1. titanium monosilicide (space group Cmmm, no. 65), under uniaxial strain of -0.8% in the [001] direction: DFT (LDA) frequency of the lowest Γ-point optical mode (negative values denote imaginary frequencies) 148.7 cm-1